DFT results

Q: What does transition-state theory on r2SCAN+rVV10 give for the reaction O-H* + PCl3 → O-PCl2* + HCl on methylated a-SiO2 (SiOCH model) with 2.8 Si-CH3 and 1.4 OH per nm² (surface cell area 1.45 nm², p = 10 Pa) (remark: this method missed its lab check on sticking probabilities; one patch of a glass that a learned potential made; the slab may have a lower form)?
A: The log10 of the net rate per site in s⁻¹, ignoring competing reactions (150 °C) is -12.0, the log10 of the net rate per site in s⁻¹, ignoring competing reactions (250 °C) is -9.8, the log10 of the net rate per site in s⁻¹, ignoring competing reactions (350 °C) is -8.3 and the log10 of the net rate per site in s⁻¹, ignoring competing reactions (450 °C) is -7.2.

Q: What does transition-state theory on optB88-vdW//r2SCAN+rVV10 give for the reaction MoO2Br2 → MoO2Br2* (in which the surface's Si-N bond parts) on a-Si3N4 with an areal density of 4.3 per nm² for NH2 and 4.3 per nm² for NH (surface cell area 1.16 nm², p = 10 Pa) (remark: r2SCAN+rVV10 missed its lab check on sticking probabilities; its edge-sharing tetrahedra may be unusually reactive; one patch of a glass that a learned potential made; the product can fall back, so it assumes a further step that takes 1 s; the slab has a lower form; with estimated vibrations)?
A: The log10 of the net rate per site in s⁻¹, ignoring competing reactions (150 °C) is -0.3, the log10 of the net rate per site in s⁻¹, ignoring competing reactions (250 °C) is 0.7, the log10 of the net rate per site in s⁻¹, ignoring competing reactions (350 °C) is -1.5 and the log10 of the net rate per site in s⁻¹, ignoring competing reactions (450 °C) is -3.1.

Task: estimate the transition-state theory on optB88-vdW//r2SCAN+rVV10 result for the reaction Hf(NMe2)4 → Hf(NMe2)3* + NMe2* (Hf(NMe2)4 = tetrakis(dimethylamido)hafnium) at a full inhibitor layer of methoxytrimethylsilane (bound by SiMe3(OMe) → SiC4H11O* + ½ H2; 2.5 per nm²), less one molecule per cell, on Ru(0001) (clean surface) (surface cell area 1.57 nm², p = 10 Pa) (remark: not checked against measurements; from a constrained structure, not a true saddle; the product can fall back, so it assumes a further step that takes 1 s; with estimated vibrations).
Answer: log10 of the net rate per site in s⁻¹, ignoring competing reactions (150 °C) -9.1, log10 of the net rate per site in s⁻¹, ignoring competing reactions (250 °C) -11.2 and log10 of the net rate per site in s⁻¹, ignoring competing reactions (350 °C) -12.6

Task: estimate the transition-state theory on rev-vdW-DF2//r2SCAN+rVV10 result for the reaction Ru(PhEt)(Et-chd) → Ru(PhEt)* + Et-chd* (Ru(PhEt)(Et-chd) = (1-ethyl-1,4-cyclohexadiene)(ethylbenzene)ruthenium) at a full inhibitor layer of trimethoxy(propyl)silane (bound by Si(nPr)(OMe)3 → SiC5H13O2* + CH3O*; 1.7 per nm²), less one molecule per cell, on clean TiN(100) (surface cell area 1.78 nm², p = 10 Pa) (remark: not checked against measurements; a by-product's leaving isn't counted; from a constrained structure, not a true saddle; the top may be a constrained point on the way into the layer; with estimated vibrations).
Answer: log10 of the net rate per site in s⁻¹, ignoring competing reactions (150 °C) -4.4, log10 of the net rate per site in s⁻¹, ignoring competing reactions (250 °C) -3.5 and log10 of the net rate per site in s⁻¹, ignoring competing reactions (350 °C) -2.8

Q: What does transition-state theory on optB88-vdW//r2SCAN+rVV10 give for the reaction aniline → C6H7N(H)* (in which the surface's O-H bond parts, with what it took from the surface in brackets) on native oxide of tungsten, modeled as amorphous WO3 with 4.1 OH per nm² (surface cell area 1.46 nm², p = 10 Pa) (remark: r2SCAN+rVV10 missed its lab check on sticking probabilities; no saddle was found; one patch of a glass that a learned potential made; the product can fall back, so it assumes a further step that takes 1 s)?
A: The log10 of the net rate per site in s⁻¹, ignoring competing reactions (150 °C) is 2.1, the log10 of the net rate per site in s⁻¹, ignoring competing reactions (250 °C) is -0.9, the log10 of the net rate per site in s⁻¹, ignoring competing reactions (350 °C) is -3.0 and the log10 of the net rate per site in s⁻¹, ignoring competing reactions (450 °C) is -4.4.

Task: estimate the transition-state theory on HSE06-D3(BJ)//r2SCAN+rVV10 result for the reaction O-[C3H9Si]* + MoCl5 → O-MoCl4* + [C3H9Si]Cl at a full inhibitor layer of (dimethylamino)trimethylsilane (bound by SiMe3(NMe2) + H* → SiC3H9* + C2H7N; 2.7 per nm²), less one molecule per cell, on amorphous Al2O3 with 7.2 OH/nm² (surface cell area 1.11 nm², p = 10 Pa) (remark: not checked against measurements; one patch of a glass that a learned potential made; the slab has a lower form; with estimated vibrations).
Answer: log10 of the net rate per site in s⁻¹, ignoring competing reactions (250 °C) -2.2, log10 of the net rate per site in s⁻¹, ignoring competing reactions (400 °C) 0.0 and log10 of the net rate per site in s⁻¹, ignoring competing reactions (550 °C) 0.0

Task: estimate the transition-state theory on rev-vdW-DF2//r2SCAN+rVV10 result for the reaction MoCl5 → MoCl4* + Cl* at a full inhibitor layer of isopropanol (bound by iPrOH → C3H7O* + ½ H2; 4.0 per nm²), less one molecule per cell, on bare W(110) (1.48 nm² cell, gas at 10 Pa) (remark: not checked against measurements; from a constrained structure, not a true saddle; its electronic state is in doubt; other bonds change too; the inhibitors move aside, over an unknown barrier; with estimated vibrations).
Answer: log10 of the net rate per site in s⁻¹, ignoring competing reactions (250 °C) 4.1, log10 of the net rate per site in s⁻¹, ignoring competing reactions (400 °C) 4.1 and log10 of the net rate per site in s⁻¹, ignoring competing reactions (550 °C) 4.0

Task: estimate the transition-state theory on ωB97M-V//r2SCAN+rVV10 result for the reaction Si-H* + PH3 → Si-PH2* + H2 on Si(110), with one H on each top Si atom (1.25 nm² cell, gas at 10 Pa) (remark: r2SCAN+rVV10 missed its lab check on sticking probabilities; with estimated vibrations).
Answer: log10 of the net rate per site in s⁻¹, ignoring competing reactions (150 °C) -26.2, log10 of the net rate per site in s⁻¹, ignoring competing reactions (250 °C) -20.9, log10 of the net rate per site in s⁻¹, ignoring competing reactions (350 °C) -17.2 and log10 of the net rate per site in s⁻¹, ignoring competing reactions (450 °C) -14.5